DFT results

An ordered alloy with Ga substituting for 1 of 16 W atoms in W (tungsten) (Im3̄m) (neutral W₁₅Ga supercell, space group Pm-3m) was studied in r²SCAN (remark: good to about 1 Å³), where its volume change per Ga atom (from the pure host) equals -1.5 Å³.